First-principles data

Task: estimate the PBEsol result for Si: the Si(001) surface with 1 P and 2 H added, and 2 Si removed, structure 6a915a.
Answer: E − E_initial -0.07 eV

Q: What does PBEsol give for In2O3: In2O3 with 2 Ga, 1 O and 1 Si added, and 3 In removed, in charge state −1, structure 9814b6?
A: The E − E_initial is -0.35 eV.

Q: What does PBEsol give for HfO2: monoclinic HfO2 with 1 C and 2 F added, structure f1b87f?
A: The E − E_initial is -3.00 eV.

Q: What does PBEsol give for MgO: MgO with 2 B, 1 C and 2 O added, and 2 Mg removed, structure 4a9028?
A: The E − E_initial is -9.81 eV.

Q: What does PBEsol give for SiC: 4H-SiC with 1 B, 2 C and 1 O added, and 1 Si removed, in charge state −1, structure 9d89a3?
A: The E − E_initial is -0.06 eV.

Q: What does DFT-r2SCAN give for Al2O3: α-Al2O3 with 1 C, 1 Mg and 2 H added, and 2 Al removed, in charge state +2, structure 8ee894?
A: The E − E_initial is -8.69 eV.

Task: estimate the PBEsol result for SiO2: α-quartz with 2 C, 1 N and 1 H added, and 2 Si removed, structure 2ba3c6.
Answer: E − E_initial -0.14 eV

Q: What does DFT-r2SCAN give for GaN: GaN with 2 N added, in charge state +1, structure 7eb152?
A: The E − E_initial is -0.60 eV.

Task: estimate the PBEsol result for BN: monolayer hexagonal BN with 2 C and 2 O added, structure 01e4f2.
Answer: E − E_initial -0.82 eV

Task: estimate the DFT-r2SCAN result for ZrO2: monoclinic ZrO2 with 2 N and 3 H added, in charge state +1, structure e28dae.
Answer: E − E_initial 0.23 eV

Q: What does PBEsol give for Cu: the Cu(111) surface with 1 Cl, 2 O and 1 H added, structure 774544?
A: The E − E_initial is -0.78 eV.

Task: estimate the DFT-r2SCAN result for WSe2: monolayer WSe2 with 2 O added and 1 Se removed, structure e770d3.
Answer: E − E_initial 0.18 eV

Task: estimate the PBEsol result for MoSe2: monolayer MoSe2 with 1 F, 1 Mo and 1 O added, and 1 Se removed, structure 2d5a48.
Answer: E − E_initial -6.37 eV

Task: estimate the PBEsol result for MoS2: monolayer MoS2 with 1 Ni and 3 O added, structure 4b802b.
Answer: E − E_initial -0.38 eV

Task: estimate the DFT-r2SCAN result for Ge: the Ge(001) surface with 3 O and 1 P added, structure 2a28c8.
Answer: E − E_initial -0.67 eV